Calculated properties

formula; symmetry; theory; formation energy [eV atom⁻¹]
Ni2BC; Cc; r2SCAN; 0.19